{"formula": "CuIn0.9Sc0.1O2", "sg": "R-3m", "case": "random alloy", "xc": "DFT-r2SCAN", "energy of mixing [meV per atom]": 5.2, "solid-solution interaction parameter W [eV per shared site]": 0.233, "ρ_calc [g/cm3]": 6.21, "relative volume deviation from Vegard's law [%]": 0.1}